DFT results

According to LDA on r2SCAN+rVV10 geometries, a shorted capacitor of polar (Pca21) Hf0.5Zr0.5O2 (001) between Ti-ended TiN(111) electrodes (8 cation planes thick, ordered alloy, rock-salt TiN strained to fit the film, abrupt single-domain model, polarization counted from cubic fluorite, with Nb in place of all the outermost cations and 1/2 O added for each outermost cation at its top interface) (remark: not checked against measurements; such voltages were far off in lab checks, mostly with the wrong sign) has a built-in potential at zero displacement field (top minus bottom electron barrier) of 0.84 V.